First-principles data

| formula | symmetry | method | remark | bulk modulus B [GPa] |
|---|---|---|---|---|
| ordered Zn0.75Cd0.25S | #215 | DFT (PBE) | - | 65 |
| ordered Na0.25Li0.75NbO3 | #146 | SevenNet-l3i5 (machine-learned potential) | - | 77 |
| CGeSeZn | #160 | PET-OMAD-S (machine-learned potential) | - | 102 |
| ScCu3In2O6 | C2/m | DFT (PBEsol) | - | 137 |
| ordered Sn0.75Si0.25C | #215 | DFT (PBEsol) | - | 154 |
| Cr3Te6V | #148 | PET-OMat-S (machine-learned potential) | - | 45 |
| CdMg2O6Zn3 | #8 | DFT (PBEsol) | - | 127 |
| LaNdB8C4 | I4/mmm | SevenNet-0 (machine-learned potential) | not the ground state; doubtful: it relaxed to a cell whose proportions differ from the given one's by over 8% | 203 |
| In2SeTe3Zn | #8 | PET-OMat-S (machine-learned potential) | - | 25 |
| Cd2Mg3O6Zn | #12 | MACE-MPA-0 (machine-learned potential) | - | 138 |
| ordered Pt2Ge0.25Si0.75 | #12 | SevenNet-0 (machine-learned potential) | doubtful | 188 |
| Li2TaNbO6 | R3 | CHGNet 0.3.0 (machine-learned potential) | - | 99 |